{"formula": "Sc/W co-substituted Pca2₁ HfO2 (Sc on 6.25% of cation sites, W on 3.12% of cation sites)", "case": "fully relaxed, one Hf29Sc2WO64 special quasirandom structure (SQS), single-domain, x_1 along the long axis and x_3 along P, with P referenced to fluorite", "xc": "r2SCAN meta-GGA", "remark": "not checked against measurements", "piezoelectric constant d33 [pm/V]": -1.6, "piezoelectric constant d31 [pm/V]": -5.0, "piezoelectric constant d32 [pm/V]": -1.7, "piezoelectric constant d15 [pm/V]": -4.0, "piezoelectric constant d24 [pm/V]": 6.6, "piezoelectric constant d33,f of a clamped film (along c) [pm/V]": -3.42}
{"formula": "w-Al0.67Sc0.33N:In with In at 16.7% of cation sites", "case": "unstressed single-domain crystal, disorder represented by a single Al24Sc16In8N48 quasirandom cell", "xc": "r2SCAN meta-GGA", "remark": "the same calculation in r2SCAN+rVV10 missed its lab check", "piezoelectric constant d33 [pm/V]": 18.7, "piezoelectric constant d31 [pm/V]": -7.1, "piezoelectric constant d15 [pm/V]": -3.0, "piezoelectric constant d33,f of a clamped film (along c) [pm/V]": 10.33}
{"formula": "w-ZnO:Mg with Mg at 33.3% of cation sites", "case": "unstressed single-domain crystal, disorder represented by a single Zn32Mg16O48 quasirandom cell", "xc": "r²SCAN+rVV10", "remark": "this method missed its lab check", "piezoelectric constant d33 [pm/V]": 15.2, "piezoelectric constant d31 [pm/V]": -7.0, "piezoelectric constant d15 [pm/V]": -11.4, "piezoelectric constant d33,f of a clamped film (along c) [pm/V]": 7.35}
{"formula": "polar orthorhombic (Pca21) ZrO2 with Pr on 6.25% of the cation sites and compensating vacancies on 1.56% of the O sites", "case": "stress-free, one quasi-random Zr30Pr2O63 cell, single domain, axis 1 the long one and 3 along the polarization as counted from fluorite", "xc": "r2SCAN meta-GGA", "remark": "not checked against measurements", "piezoelectric constant d33 [pm/V]": -2.2, "piezoelectric constant d31 [pm/V]": -3.7, "piezoelectric constant d32 [pm/V]": -3.3, "piezoelectric constant d15 [pm/V]": -4.7, "piezoelectric constant d24 [pm/V]": 8.6, "piezoelectric constant d33,f of a clamped film (along c) [pm/V]": -4.37}
{"formula": "polar orthorhombic (Pca21) Hf0.5Zr0.5O2 with La on 3.12% of the cation sites and Ta on 3.12% of the cation sites", "case": "stress-free, one quasi-random Hf15Zr15LaTaO64 cell, single domain, axis 1 the long one and 3 along the polarization as counted from fluorite", "xc": "r²SCAN+rVV10", "remark": "not checked against measurements", "piezoelectric constant d33 [pm/V]": -2.7, "piezoelectric constant d31 [pm/V]": -3.4, "piezoelectric constant d32 [pm/V]": -2.1, "piezoelectric constant d15 [pm/V]": -2.9, "piezoelectric constant d24 [pm/V]": 7.8, "piezoelectric constant d33,f of a clamped film (along c) [pm/V]": -4.46}
{"formula": "polar orthorhombic (Pca21) ZrO2 with Al on 6.25% of the cation sites and W on 3.12% of the cation sites", "case": "stress-free, one quasi-random Zr29Al2WO64 cell, single domain, axis 1 the long one and 3 along the polarization as counted from fluorite", "xc": "DFT-LDA", "remark": "not checked against measurements; uncertain, as one strain is very soft", "piezoelectric constant d33 [pm/V]": -3.7, "piezoelectric constant d31 [pm/V]": -2.9, "piezoelectric constant d32 [pm/V]": -2.9, "piezoelectric constant d15 [pm/V]": -3.6, "piezoelectric constant d24 [pm/V]": 11.5}
{"formula": "GaN (wurtzite), Ca content 16.7% and Nb content 8.33% of cation sites", "case": "unstressed single-domain crystal, disorder represented by a single Ga36Ca8Nb4N48 quasirandom cell", "xc": "HSE06 hybrid DFT", "remark": "the same calculation in r2SCAN+rVV10 missed its lab check", "piezoelectric constant d33 [pm/V]": 5.9, "piezoelectric constant d31 [pm/V]": -2.6, "piezoelectric constant d15 [pm/V]": -4.0, "piezoelectric constant d33,f of a clamped film (along c) [pm/V]": 3.78}
{"formula": "wurtzite GaN with Ca on 33.3% of the cation sites and Nb on 16.7% of the cation sites", "case": "stress-free, one quasi-random Ga24Ca16Nb8N48 cell, single domain", "xc": "DFT-LDA", "remark": "the same calculation in r2SCAN+rVV10 missed its lab check; uncertain, as one strain is very soft; functionals disagree widely", "piezoelectric constant d33 [pm/V]": 30.0}
{"formula": "polar orthorhombic (Pca21) ZrO2 with La on 6.25% of the cation sites, Ti on 3.12% of the cation sites and compensating vacancies on 1.56% of the O sites", "case": "stress-free, one quasi-random Zr29La2TiO63 cell, single domain, axis 1 the long one and 3 along the polarization as counted from fluorite", "xc": "DFT-LDA", "remark": "not checked against measurements", "piezoelectric constant d33 [pm/V]": -4.0, "piezoelectric constant d31 [pm/V]": 0.0, "piezoelectric constant d32 [pm/V]": -3.5, "piezoelectric constant d15 [pm/V]": -1.9, "piezoelectric constant d24 [pm/V]": 10.7, "piezoelectric constant d33,f of a clamped film (along c) [pm/V]": -5.28}
{"formula": "HfO2 in the polar orthorhombic Pca2_1 structure with La replacing 3.12% and Al replacing 3.12% of the cations, charge-balanced by vacancies on 1.56% of the O sites", "case": "fully relaxed, one Hf30LaAlO63 special quasirandom structure (SQS), single-domain, x_1 along the long axis and x_3 along P, with P referenced to fluorite", "xc": "r2SCAN meta-GGA", "remark": "not checked against measurements", "piezoelectric constant d33 [pm/V]": -2.2, "piezoelectric constant d31 [pm/V]": -3.0, "piezoelectric constant d32 [pm/V]": -2.5, "piezoelectric constant d15 [pm/V]": -3.0, "piezoelectric constant d24 [pm/V]": 5.3, "piezoelectric constant d33,f of a clamped film (along c) [pm/V]": -3.77}
{"formula": "wurtzite AlN doped with 25% Sc on the cation sites, with the dopants aligned in continuous columns along the c axis", "case": "Al36Sc12N48 supercell, zero stress, monodomain", "xc": "DFT-LDA", "piezoelectric constant d33 [pm/V]": 16.7, "piezoelectric constant d31 [pm/V]": -6.2, "piezoelectric constant d15 [pm/V]": -3.0, "piezoelectric constant d33,f of a clamped film (along c) [pm/V]": 9.91}
{"formula": "wurtzite-type AlN with yttrium on 25% of the cation sites, segregated to every second (0001) plane", "case": "Al36Y12N48 supercell, zero stress, monodomain", "xc": "DFT-LDA", "remark": "the same calculation in r2SCAN+rVV10 missed its lab check", "piezoelectric constant d33 [pm/V]": 10.1, "piezoelectric constant d31 [pm/V]": -4.4, "piezoelectric constant d15 [pm/V]": -8.0, "piezoelectric constant d33,f of a clamped film (along c) [pm/V]": 6.05}
{"formula": "wurtzite Al0.75Sc0.25N carrying Si on the cation sublattice at 8.33% site occupancy and C on the anion sublattice at 8.33% site occupancy", "case": "unstressed single-domain crystal, disorder represented by a single Al32Sc12Si4C4N44 quasirandom cell", "xc": "GGA-PBEsol", "remark": "the same calculation in r2SCAN+rVV10 missed its lab check", "piezoelectric constant d33 [pm/V]": 19.6, "piezoelectric constant d31 [pm/V]": -6.9, "piezoelectric constant d15 [pm/V]": -2.5, "piezoelectric constant d33,f of a clamped film (along c) [pm/V]": 11.64}
{"formula": "wurtzite GaN with Ca on 4.17% of the cation sites and Zr on 4.17% of the cation sites", "case": "stress-free, one quasi-random Ga44Ca2Zr2N48 cell, single domain", "xc": "r²SCAN+rVV10", "remark": "this method missed its lab check", "piezoelectric constant d33 [pm/V]": 4.2, "piezoelectric constant d31 [pm/V]": -2.0, "piezoelectric constant d15 [pm/V]": -3.7, "piezoelectric constant d33,f of a clamped film (along c) [pm/V]": 3.00}
{"formula": "polar orthorhombic (Pca21) HfO2 with Sc on 6.25% of the cation sites and compensating vacancies on 1.56% of the O sites", "case": "stress-free, one quasi-random Hf30Sc2O63 cell, single domain, axis 1 the long one and 3 along the polarization as counted from fluorite", "xc": "DFT-LDA", "remark": "not checked against measurements", "piezoelectric constant d33 [pm/V]": -2.3, "piezoelectric constant d31 [pm/V]": -1.1, "piezoelectric constant d32 [pm/V]": -1.9, "piezoelectric constant d15 [pm/V]": -1.4, "piezoelectric constant d24 [pm/V]": 7.7, "piezoelectric constant d33,f of a clamped film (along c) [pm/V]": -3.29}
{"formula": "w-GaN:Sc with Sc at 16.7% of cation sites", "case": "unstressed single-domain crystal, disorder represented by a single Ga40Sc8N48 quasirandom cell", "xc": "DFT-LDA", "remark": "the same calculation in r2SCAN+rVV10 missed its lab check", "piezoelectric constant d33 [pm/V]": 6.1, "piezoelectric constant d31 [pm/V]": -2.7, "piezoelectric constant d15 [pm/V]": -3.7, "piezoelectric constant d33,f of a clamped film (along c) [pm/V]": 3.98}
{"formula": "AlN:As (wurtzite, 8.33% of anion sites substituted)", "case": "Al48N44As4 supercell, zero stress, monodomain", "xc": "HSE06 hybrid DFT", "remark": "the same calculation in r2SCAN+rVV10 missed its lab check", "piezoelectric constant d33 [pm/V]": 4.8, "piezoelectric constant d31 [pm/V]": -1.9, "piezoelectric constant d15 [pm/V]": -2.7, "piezoelectric constant d33,f of a clamped film (along c) [pm/V]": 3.85}
{"formula": "wurtzite Al0.75Sc0.25N:Si with 6.25% cation-site substitution and 2.08% of cation sites vacant for charge compensation", "case": "unstressed single-domain crystal, disorder represented by a single Al32Sc12Si3N48 quasirandom cell", "xc": "r2SCAN meta-GGA", "remark": "the same calculation in r2SCAN+rVV10 missed its lab check", "piezoelectric constant d33 [pm/V]": 13.1, "piezoelectric constant d31 [pm/V]": -4.5, "piezoelectric constant d15 [pm/V]": -2.6, "piezoelectric constant d33,f of a clamped film (along c) [pm/V]": 8.79}
{"formula": "Al0.67Sc0.33N (wurtzite), Zn content 8.33% and Ti content 8.33% of cation sites", "case": "unstressed single-domain crystal, disorder represented by a single Al24Sc16Ti4Zn4N48 quasirandom cell", "xc": "r2SCAN meta-GGA", "remark": "the same calculation in r2SCAN+rVV10 missed its lab check; uncertain, as one strain is very soft; functionals disagree widely", "piezoelectric constant d33 [pm/V]": 34.7}
{"formula": "Al0.67Sc0.33N (wurtzite), Mg content 4.17% and Hf content 4.17% of cation sites", "case": "unstressed single-domain crystal, disorder represented by a single Al28Sc16Hf2Mg2N48 quasirandom cell", "xc": "DFT-LDA", "remark": "the same calculation in r2SCAN+rVV10 missed its lab check", "piezoelectric constant d33 [pm/V]": 56.4, "piezoelectric constant d31 [pm/V]": -19.7, "piezoelectric constant d15 [pm/V]": -2.3, "piezoelectric constant d33,f of a clamped film (along c) [pm/V]": 20.40}
{"formula": "w-Al0.75Sc0.25N:Ga with Ga at 33.3% of cation sites", "case": "unstressed single-domain crystal, disorder represented by a single Al20Ga16Sc12N48 quasirandom cell", "xc": "GGA-PBEsol", "remark": "the same calculation in r2SCAN+rVV10 missed its lab check", "piezoelectric constant d33 [pm/V]": 12.4, "piezoelectric constant d31 [pm/V]": -4.8, "piezoelectric constant d15 [pm/V]": -3.3, "piezoelectric constant d33,f of a clamped film (along c) [pm/V]": 7.57}
{"formula": "polar orthorhombic (Pca21) ZrO2 with Al on 3.12% of the cation sites and F on 1.56% of the anion sites", "case": "fully relaxed, one Zr31AlO63F special quasirandom structure (SQS), single-domain, x_1 along the long axis and x_3 along P, with P referenced to fluorite", "xc": "r²SCAN+rVV10", "remark": "not checked against measurements", "piezoelectric constant d33 [pm/V]": -2.4, "piezoelectric constant d31 [pm/V]": -3.5, "piezoelectric constant d32 [pm/V]": -3.1, "piezoelectric constant d15 [pm/V]": -3.8, "piezoelectric constant d24 [pm/V]": 8.4, "piezoelectric constant d33,f of a clamped film (along c) [pm/V]": -4.40}
{"formula": "polar orthorhombic (Pca21) ZrO2 with La on 6.25% of the cation sites and compensating vacancies on 1.56% of the O sites, with the dopants filling adjacent cation planes in turn, normal to the polar phase's c axis", "case": "stress-free, Zr30La2O63 cell, single domain, axis 1 the long one and 3 along the polarization as counted from fluorite", "xc": "r²SCAN+rVV10", "remark": "not checked against measurements", "piezoelectric constant d33 [pm/V]": -3.6, "piezoelectric constant d31 [pm/V]": -1.4, "piezoelectric constant d32 [pm/V]": -5.1, "piezoelectric constant d15 [pm/V]": -3.3, "piezoelectric constant d24 [pm/V]": 8.6, "piezoelectric constant d33,f of a clamped film (along c) [pm/V]": -5.56}
{"formula": "polar orthorhombic (Pca21) ZrO2 with 6.25% Ge on the cation sites, the dopants filling adjacent cation planes in turn, normal to the b axis", "case": "σ = 0, Zr30Ge2O64 simulation cell, monodomain, direction 1 = longest axis, direction 3 = +P defined from the fluorite structure", "xc": "r²SCAN+rVV10", "remark": "not checked against measurements", "piezoelectric constant d33 [pm/V]": -4.2, "piezoelectric constant d31 [pm/V]": -2.4, "piezoelectric constant d32 [pm/V]": -5.5, "piezoelectric constant d15 [pm/V]": -7.5, "piezoelectric constant d24 [pm/V]": 11.2, "piezoelectric constant d33,f of a clamped film (along c) [pm/V]": -6.50}
{"formula": "ZrO2 in the polar orthorhombic Pca2_1 structure with Y replacing 12.5% and Ti replacing 6.25% of the cations, charge-balanced by vacancies on 3.12% of the O sites", "case": "fully relaxed, one Zr26Y4Ti2O62 special quasirandom structure (SQS), single-domain, x_1 along the long axis and x_3 along P, with P referenced to fluorite", "xc": "r2SCAN meta-GGA", "remark": "not checked against measurements; the polar phase is strongly distorted", "piezoelectric constant d33 [pm/V]": -0.6, "piezoelectric constant d31 [pm/V]": -1.3, "piezoelectric constant d32 [pm/V]": -1.0, "piezoelectric constant d15 [pm/V]": -0.1, "piezoelectric constant d24 [pm/V]": 12.2, "piezoelectric constant d33,f of a clamped film (along c) [pm/V]": -1.33}
{"formula": "AlN (wurtzite), B content 8.33% and Y content 8.33% of cation sites", "case": "unstressed single-domain crystal, disorder represented by a single Al40B4Y4N48 quasirandom cell", "xc": "HSE06 hybrid DFT", "remark": "the same calculation in r2SCAN+rVV10 missed its lab check", "piezoelectric constant d33 [pm/V]": 7.7, "piezoelectric constant d31 [pm/V]": -3.1, "piezoelectric constant d15 [pm/V]": -3.3, "piezoelectric constant d33,f of a clamped film (along c) [pm/V]": 5.39}
{"formula": "w-Al0.75Sc0.25N:Ga with Ga at 25% of cation sites", "case": "unstressed single-domain crystal, disorder represented by a single Al24Sc12Ga12N48 quasirandom cell", "xc": "GGA-PBEsol", "remark": "the same calculation in r2SCAN+rVV10 missed its lab check", "piezoelectric constant d33 [pm/V]": 13.3, "piezoelectric constant d31 [pm/V]": -5.2, "piezoelectric constant d15 [pm/V]": -3.3, "piezoelectric constant d33,f of a clamped film (along c) [pm/V]": 8.06}
{"formula": "w-Al0.83Sc0.17N:In with In at 16.7% of cation sites", "case": "unstressed single-domain crystal, disorder represented by a single Al32Sc8In8N48 quasirandom cell", "xc": "DFT-LDA", "remark": "the same calculation in r2SCAN+rVV10 missed its lab check", "piezoelectric constant d33 [pm/V]": 10.8, "piezoelectric constant d31 [pm/V]": -4.5, "piezoelectric constant d15 [pm/V]": -4.2, "piezoelectric constant d33,f of a clamped film (along c) [pm/V]": 6.67}
{"formula": "AlN (wurtzite), In content 4.17% and Lu content 4.17% of cation sites", "case": "unstressed single-domain crystal, disorder represented by a single Al44In2Lu2N48 quasirandom cell", "xc": "GGA-PBEsol", "remark": "the same calculation in r2SCAN+rVV10 missed its lab check", "piezoelectric constant d33 [pm/V]": 7.0, "piezoelectric constant d31 [pm/V]": -2.9, "piezoelectric constant d15 [pm/V]": -3.4, "piezoelectric constant d33,f of a clamped film (along c) [pm/V]": 5.00}
{"formula": "wurtzite AlN:Zr with 18.8% cation-site substitution and 6.25% of cation sites vacant for charge compensation", "case": "unstressed single-domain crystal, disorder represented by a single Al36Zr9N48 quasirandom cell", "xc": "r2SCAN meta-GGA", "remark": "the same calculation in r2SCAN+rVV10 missed its lab check", "piezoelectric constant d33 [pm/V]": 10.5, "piezoelectric constant d31 [pm/V]": -3.9, "piezoelectric constant d15 [pm/V]": -3.0, "piezoelectric constant d33,f of a clamped film (along c) [pm/V]": 7.17}
{"formula": "wurtzite GaN with Ca on 16.7% of the cation sites and Sn on 16.7% of the cation sites", "case": "stress-free, one quasi-random Ga32Ca8Sn8N48 cell, single domain", "xc": "GGA-PBEsol", "remark": "the same calculation in r2SCAN+rVV10 missed its lab check; the gap is narrow, which makes responses unsure", "piezoelectric constant d33 [pm/V]": 7.1, "piezoelectric constant d31 [pm/V]": -3.3, "piezoelectric constant d15 [pm/V]": -5.3, "piezoelectric constant d33,f of a clamped film (along c) [pm/V]": 4.50}
{"formula": "Ca-doped polar orthorhombic (Pca2_1) Hf0.5Zr0.5O2 with Ca on 3.12% of cation sites, compensating vacancies on 1.56% and uncompensated vacancies on 3.12% of the O sites", "case": "fully relaxed, one Zr16Hf15CaO61 special quasirandom structure (SQS), single-domain, x_1 along the long axis and x_3 along P, with P referenced to fluorite", "xc": "r²SCAN+rVV10", "remark": "not checked against measurements", "piezoelectric constant d33 [pm/V]": -2.1, "piezoelectric constant d31 [pm/V]": -1.4, "piezoelectric constant d32 [pm/V]": -2.4, "piezoelectric constant d15 [pm/V]": -0.7, "piezoelectric constant d24 [pm/V]": 8.5, "piezoelectric constant d33,f of a clamped film (along c) [pm/V]": -3.30}